Simulation summary

[vdW-DF2] GaCl/Cu(111), clean surface, not dissociated, surface concentration 1.14E14 cm-2: shortest Ga_ads–Cu_surf bond distance = 2.53 Å